Computed values

- intermetallic Ta4Cu3 (space group No. 191): r2SCAN meta-GGA surface energy of the most stable facet and termination 1.85 J m⁻²
- HgPb3 (space group P4/mmm), (001) surface: r2SCAN meta-GGA surface formation energy 0.33 J m⁻²